zincblende GeSi, oxygen at an interstitial site (O_i), ordered structure, neutral charge state, defect concentration 1×10²⁰ cm⁻³
functional: HSE06 (partly with r2SCAN force constants) + T-matrix and Boltzmann transport
remark: the same calculation in r2SCAN missed its lab check; from a small supercell, whose images affect the defect strongly; the real, disordered material conducts heat much less well; rough, as an atom is too loosely held to be harmonic
lattice thermal conductivity at 300 K (with only the defect's force-constant change, as if it had no mass): 65.7 W/(m K)

wurtzite aluminum nitride, zirconium atom occupying an aluminum lattice site (ZrAl), charge state +1, free-carrier scattering neglected, directionally averaged
functional: HSE06 (partly with r2SCAN force constants) + T-matrix and Boltzmann transport
remark: the same calculation in r2SCAN missed its lab check on dopants that give free carriers; the defect's scattering is probably a little low
lattice thermal conductivity at 300 K (1e17 defects/cm³): 339 W/(m K)
lattice thermal conductivity at 300 K (1e18 defects/cm³): 327 W/(m K)
lattice thermal conductivity at 300 K (1e19 defects/cm³): 265 W/(m K)
lattice thermal conductivity at 300 K (1e20 defects/cm³): 140 W/(m K)
lattice thermal conductivity at 300 K (1e21 defects/cm³): 44.7 W/(m K)

wurtzite gallium nitride, mercury atom occupying a gallium lattice site (HgGa), defect charge -1, conc. 1E20 cm-3, w/o free-carrier scattering, directional avg.
functional: PBEsol (partly with r2SCAN force constants) + T-matrix and Boltzmann transport
remark: the same calculation in r2SCAN missed its lab check on dopants that give free carriers; from a small supercell, whose images affect the defect strongly
lattice thermal conductivity at 300 K (with only the defect's mass change): 103 W/(m K)

cassiterite (tin dioxide), zirconium atom occupying a tin lattice site (ZrSn), charge state 0, defect concentration 1×10²⁰ cm⁻³, orientational average
functional: PBEsol (partly with r2SCAN force constants) + T-matrix and Boltzmann transport
remark: the same calculation in r2SCAN missed its lab check
lattice thermal conductivity at 300 K (free paths limited by boundaries to 20 nm): 10.4 W/(m K)
lattice thermal conductivity at 300 K (free paths limited by boundaries to 100 nm): 19.1 W/(m K)
lattice thermal conductivity at 300 K (free paths limited by boundaries to 1000 nm): 29.1 W/(m K)

zincblende silicon carbide, chlorine atom occupying a carbon lattice site (ClC), N_defect = 1e20 cm^-3, charge state +3, free-carrier scattering omitted
functional: PBEsol (partly with r2SCAN force constants) + T-matrix and Boltzmann transport
remark: the same calculation in r2SCAN missed its lab check on dopants that give free carriers; the defect's scattering is probably a little low; may not be converged in the phonon mesh; from a small supercell, whose images affect the defect strongly
lattice thermal conductivity at 300 K (with only the defect's force-constant change): 273 W/(m K)

cubic aluminum arsenide, cobalt atom occupying an aluminum lattice site (CoAl), defect conc. 1E20/cm3, q = -1, 3 unpaired e⁻, excl. free-carrier scattering
functional: PBEsol (partly with r2SCAN force constants) + T-matrix and Boltzmann transport
remark: the same calculation in r2SCAN missed its lab check on dopants that give free carriers; the defect's scattering is probably a little low; leaves out scattering by the defect's spin or reorientation
lattice thermal conductivity at 300 K (free paths limited by boundaries to 20 nm): 7.21 W/(m K)
lattice thermal conductivity at 300 K (free paths limited by boundaries to 100 nm): 16.8 W/(m K)
lattice thermal conductivity at 300 K (free paths limited by boundaries to 1000 nm): 34.2 W/(m K)

c-indium oxide, lithium atom occupying an indium lattice site (LiIn), In site with C2 symmetry, charge state -2, free-carrier scattering neglected, defect concentration 1 × 10²⁰ cm⁻³
functional: HSE06 (partly with r2SCAN force constants) + T-matrix and Boltzmann transport
remark: the same calculation in r2SCAN missed its lab check on dopants that give free carriers; the defect's scattering is probably a little low; the change in the bonds probably reaches beyond the atoms calculated; rough, as an atom is too loosely held to be harmonic
lattice thermal conductivity at 300 K (free paths limited by boundaries to 20 nm): 3.27 W/(m K)
lattice thermal conductivity at 300 K (free paths limited by boundaries to 100 nm): 5.00 W/(m K)
lattice thermal conductivity at 300 K (free paths limited by boundaries to 1000 nm): 7.95 W/(m K)

wurtzite zinc oxide, indium atom occupying a zinc lattice site (InZn), defect charge +1, conc. 1E20 cm-3, w/o free-carrier scattering, directional avg.
functional: r2SCAN + T-matrix and Boltzmann transport
remark: this method missed its lab check on dopants that give free carriers
lattice thermal conductivity at 300 K (with only the defect's mass change): 41.2 W/(m K)

zincblende boron nitride, carbon atom occupying a nitrogen lattice site (CN), defects of charge -1, ignoring scattering from mobile carriers
functional: PBEsol (partly with r2SCAN force constants) + T-matrix and Boltzmann transport
remark: the same calculation in r2SCAN missed its lab check on dopants that give free carriers; the defect's scattering is probably a little low
lattice thermal conductivity at 300 K (1e17 defects/cm³): 869 W/(m K)
lattice thermal conductivity at 300 K (1e18 defects/cm³): 869 W/(m K)
lattice thermal conductivity at 300 K (1e19 defects/cm³): 867 W/(m K)
lattice thermal conductivity at 300 K (1e20 defects/cm³): 852 W/(m K)
lattice thermal conductivity at 300 K (1e21 defects/cm³): 746 W/(m K)

alpha-alumina, arsenic atom occupying an aluminum lattice site (AsAl), charge state +2, free-carrier scattering neglected, directionally averaged
functional: r2SCAN + T-matrix and Boltzmann transport
remark: this method missed its lab check on dopants that give free carriers; the defect's scattering is probably a little low
lattice thermal conductivity at 300 K (1e17 defects/cm³): 39.5 W/(m K)
lattice thermal conductivity at 300 K (1e18 defects/cm³): 39.4 W/(m K)
lattice thermal conductivity at 300 K (1e19 defects/cm³): 38.6 W/(m K)
lattice thermal conductivity at 300 K (1e20 defects/cm³): 32.7 W/(m K)
lattice thermal conductivity at 300 K (1e21 defects/cm³): 19.2 W/(m K)

corundum-type gallium oxide, phosphorus atom occupying a gallium lattice site (PGa), neutral defects at 1e20 cm⁻³
functional: HSE06 (partly with r2SCAN force constants) + T-matrix and Boltzmann transport
remark: the same calculation in r2SCAN missed its lab check
lattice thermal conductivity at 300 K (perpendicular to c): 12.5 W/(m K)
lattice thermal conductivity at 300 K (along c): 13.3 W/(m K)

zincblende indium phosphide, bismuth atom occupying a phosphorus lattice site (BiP), neutral defects at 1e20 cm⁻³
functional: r2SCAN + T-matrix and Boltzmann transport
remark: this method missed its lab check
lattice thermal conductivity at 300 K (free paths limited by boundaries to 20 nm): 3.76 W/(m K)
lattice thermal conductivity at 300 K (free paths limited by boundaries to 100 nm): 7.87 W/(m K)
lattice thermal conductivity at 300 K (free paths limited by boundaries to 1000 nm): 13.8 W/(m K)

zinc-blende GaSb (F-43m), Zn on Ga's site, charge -1, no free-carrier scattering, 1e20 defects/cm³
functional: PBEsol (partly with r2SCAN force constants) + T-matrix and Boltzmann transport
remark: the same calculation in r2SCAN missed its lab check on dopants that give free carriers; the defect's scattering is probably a little low; the host's gap nearly or wholly closes in this functional
lattice thermal conductivity at 300 K (with only the defect's force-constant change): 27.0 W/(m K)

monoclinic zirconia, indium atom occupying a zirconium lattice site (InZr), defect charge -1, conc. 1E20 cm-3, w/o free-carrier scattering, directional avg.
functional: PBEsol (partly with r2SCAN force constants) + T-matrix and Boltzmann transport
remark: the same calculation in r2SCAN missed its lab check on dopants that give free carriers; the host's anharmonic force constants fit less well than usual
lattice thermal conductivity at 300 K (with only the defect's mass change): 10.7 W/(m K)

diamond-cubic Ge (Fd-3m), interstitial Si, charge +2, no free-carrier scattering
functional: HSE06 (partly with r2SCAN force constants) + T-matrix and Boltzmann transport
remark: the same calculation in r2SCAN missed its lab check on dopants that give free carriers; from a small supercell, whose images affect the defect strongly
lattice thermal conductivity at 300 K (1e17 defects/cm³): 66.4 W/(m K)
lattice thermal conductivity at 300 K (1e18 defects/cm³): 65.9 W/(m K)
lattice thermal conductivity at 300 K (1e19 defects/cm³): 61.8 W/(m K)
lattice thermal conductivity at 300 K (1e20 defects/cm³): 46.5 W/(m K)
lattice thermal conductivity at 300 K (1e21 defects/cm³): 26.7 W/(m K)

ZnInGaO4 (R3m), V on Ga's site, ordered model, charge +2, no free-carrier scattering, 1e20 defects/cm³, averaged over directions
functional: HSE06 (partly with r2SCAN force constants) + T-matrix and Boltzmann transport
remark: the same calculation in r2SCAN missed its lab check on dopants that give free carriers; the real, disordered material conducts heat much less well
lattice thermal conductivity at 300 K (with only the defect's mass change): 25.2 W/(m K)

C (Fd-3m), H on C's site, charge -1, 2 unpaired electrons, H relaxed off the site, no free-carrier scattering, 1e20 defects/cm³
functional: r2SCAN + T-matrix and Boltzmann transport
remark: this method missed its lab check on dopants that give free carriers; leaves out scattering by the defect's spin or reorientation
lattice thermal conductivity at 300 K (free paths limited by boundaries to 20 nm): 62.6 W/(m K)
lattice thermal conductivity at 300 K (free paths limited by boundaries to 100 nm): 169 W/(m K)
lattice thermal conductivity at 300 K (free paths limited by boundaries to 1000 nm): 371 W/(m K)

wurtzite BeO (P63mc), F on O's site, charge +1, no free-carrier scattering, 1e20 defects/cm³
functional: r2SCAN + T-matrix and Boltzmann transport
remark: this method missed its lab check on dopants that give free carriers; the defect's scattering is probably a little low
lattice thermal conductivity at 300 K (perpendicular to c): 235 W/(m K)
lattice thermal conductivity at 300 K (along c): 240 W/(m K)

zincblende aluminum antimonide, germanium atom occupying an antimony lattice site (GeSb), N_defect = 1e20 cm^-3, charge state -1, free-carrier scattering omitted
functional: r2SCAN + T-matrix and Boltzmann transport
remark: this method missed its lab check on dopants that give free carriers
lattice thermal conductivity at 300 K (with only the defect's mass change): 42.4 W/(m K)

zincblende gallium arsenide, potassium atom occupying a gallium lattice site (KGa), 1×10²⁰ cm⁻³ defects in the -2 charge state, K displaced from the lattice site on relaxation, without phonon–carrier scattering
functional: r2SCAN + T-matrix and Boltzmann transport
remark: this method missed its lab check on dopants that give free carriers; the defect's scattering is probably a little low; rough, as an atom is too loosely held to be harmonic
lattice thermal conductivity at 300 K (free paths limited by boundaries to 20 nm): 4.74 W/(m K)
lattice thermal conductivity at 300 K (free paths limited by boundaries to 100 nm): 7.86 W/(m K)
lattice thermal conductivity at 300 K (free paths limited by boundaries to 1000 nm): 11.0 W/(m K)

MgO (magnesium oxide) (Fm-3m, No. 225), carbon atom occupying a magnesium lattice site (CMg), charge state -2, 2 unpaired electrons, off-site C resembling a vacancy-interstitial pair, free-carrier scattering neglected
functional: HSE06 (partly with r2SCAN force constants) + T-matrix and Boltzmann transport
remark: the same calculation in r2SCAN missed its lab check on dopants that give free carriers; the defect's scattering is probably a little low; leaves out scattering by the defect's spin or reorientation
lattice thermal conductivity at 300 K (1e17 defects/cm³): 54.8 W/(m K)
lattice thermal conductivity at 300 K (1e18 defects/cm³): 54.4 W/(m K)
lattice thermal conductivity at 300 K (1e19 defects/cm³): 50.6 W/(m K)
lattice thermal conductivity at 300 K (1e20 defects/cm³): 32.9 W/(m K)
lattice thermal conductivity at 300 K (1e21 defects/cm³): 12.0 W/(m K)

cubic aluminum phosphide, antimony atom occupying an aluminum lattice site (SbAl), defects of charge +2, ignoring scattering from mobile carriers
functional: r2SCAN + T-matrix and Boltzmann transport
remark: this method missed its lab check on dopants that give free carriers; the defect's scattering is probably a little low
lattice thermal conductivity at 300 K (1e17 defects/cm³): 105 W/(m K)
lattice thermal conductivity at 300 K (1e18 defects/cm³): 102 W/(m K)
lattice thermal conductivity at 300 K (1e19 defects/cm³): 83.4 W/(m K)
lattice thermal conductivity at 300 K (1e20 defects/cm³): 42.6 W/(m K)
lattice thermal conductivity at 300 K (1e21 defects/cm³): 13.8 W/(m K)

diamond cubic silicon (Fd-3m, No. 227), zinc at an interstitial site (Zn_i), neutral defects at 1e20 cm⁻³
functional: PBEsol (partly with r2SCAN force constants) + T-matrix and Boltzmann transport
remark: the same calculation in r2SCAN missed its lab check; from a small supercell, whose images affect the defect strongly
lattice thermal conductivity at 300 K (free paths limited by boundaries to 20 nm): 11.4 W/(m K)
lattice thermal conductivity at 300 K (free paths limited by boundaries to 100 nm): 20.3 W/(m K)
lattice thermal conductivity at 300 K (free paths limited by boundaries to 1000 nm): 31.4 W/(m K)

monoclinic hafnium oxide (P21/c, No. 14), carbon atom occupying an oxygen lattice site (CO), O site with CN = 3, charge q = +4, C off-site after optimization, akin to a close interstitial–vacancy pair, carrier scattering excluded, directional avg.
functional: HSE06 (partly with r2SCAN force constants) + T-matrix and Boltzmann transport
remark: the same calculation in r2SCAN missed its lab check on dopants that give free carriers; the defect's scattering is probably a little low; the host's anharmonic force constants fit less well than usual
lattice thermal conductivity at 300 K (1e17 defects/cm³): 13.0 W/(m K)
lattice thermal conductivity at 300 K (1e18 defects/cm³): 13.0 W/(m K)
lattice thermal conductivity at 300 K (1e19 defects/cm³): 12.3 W/(m K)
lattice thermal conductivity at 300 K (1e20 defects/cm³): 8.96 W/(m K)
lattice thermal conductivity at 300 K (1e21 defects/cm³): 4.12 W/(m K)